Computed values

formula  space group  case  functional  remark  result  experimental value
La2Rh3Ni  R-3m  -  MACE-MPA-0 (machine-learned potential)  -  C44 25.81 GPa; Voigt-Reuss-Hill Poisson ratio ν_VRH 0.377; isotropic aggregate V_P 4.150 km/s; transverse wave speed c_T in a polycrystalline solid 1.847 km/s; Debye temperature derived from elastic moduli 234.5 K  -
B2 RhIn  -  -1.6% biaxial strain in the (110) plane  PBEsol  without LO-TO splitting  highest Γ-point phonon frequency 204 cm^-1  -
lanthanum tin oxide La3SnO  Pm-3m, #221  -  AM05  -  lowest optical phonon frequency at Γ (imaginary shown as negative) 98.10 cm^-1  -
Al1 As4 Ga1 In4 P2  Cm, #8  +0.75% biaxial strain in the (001) plane  PBE0  doubtful: the k-mesh, or the interpolation on it, may be too coarse  computed minimum direct band gap 1.423 eV  -
SiO2  P21  at 4 GPa  HISS  -  computed band gap 8.80 eV  SiO2 (quartz, P3121) at ambient pressure: band gap = 9.0 eV (approximate)
intermetallic TiCrRu5Ir  Amm2, #38  at 8 GPa  r2SCAN+SOC  -  density of states within about 0.2 eV of the Fermi energy 0.952 states/eV per atom  -
zirconium sulfide ZrS2  P63mc, #186  -  HSE06+D3  -  average volume per atom 23.5 Å^3/atom  -
barium thallium oxide Ba3Tl2O6  I4/mmm, #139  -  MS1  -  enthalpy of formation -1.85 eV per atom  -